Simulation summary

formula; symmetry; case; theory; remark; mean electron effective mass [electron masses]; observed
ordered Ga0.4Al0.6Sb; Imm2; (100)-plane biaxial strain: -0.75%; DFT-PBEsol; -; 0.15; -
ordered Hg0.2Zn0.8Te; I-4; -; DFT-r2SCAN; -; 0.09; -
SnGeO2; Cm; -; rev-vdW-DF2; -; 0.35; -
chalcopyrite CuGaS2; -; -; DFT-PBE; -; 0.11; electron mass = 0.13 m_e (phase-shift-difference)
TiO2; P3_221; -; GLLB-SC; -; 1.42; TiO2 (anatase, I41/amd): electron mass = 1 m_e (single crystal)
InSbSe3; R3m; -; r²SCAN+D3(BJ); -; 0.19; -
BiAlO3; R3m; (0001)-plane biaxial strain: -3%; GLLB-SC; -; 0.35; -
ordered Ba0.5Sr0.5TiO3; Pm; +2.25% strain along [010], no Poisson relaxation; DFT-PBE; doubtful: the cells may differ in a second way, such as a distortion that only some of them made, so their differences needn't come from the stated change; 0.62; -
anti-CdCl2-type Cs2O; -; -; MS2; -; 0.40; -
Cd2WMoO8; P2; +2.4% uniaxial strain along [001]; TASK; doubtful: the k-points may have missed a band edge, or a crossing of bands; 2.05; -
ordered Ge0.25Si0.75O2; P3; (0001)-plane biaxial strain: -1%; DFT-PBE; -; 0.63; -
PbSnS2; -; free-standing 2D crystal, both in-plane lattice constants changed by +1.5%; DFT-PBEsol; doubtful; 0.22; -
ordered In0.5Ga0.5S0.5Se0.5; R3m; +3% strain along [11-20], no Poisson relaxation; PBE+D3(BJ); -; 0.11; -
ordered Sn0.25Si0.75O2; C2; +1% axial strain in the [001] direction; DFT (LDA); -; 0.68; -
GaAl3N4; Cm; -; PW91; -; 0.28; -
ordered In0.5Sc0.5N; Cm; -; DFT-PBE; -; 0.26; -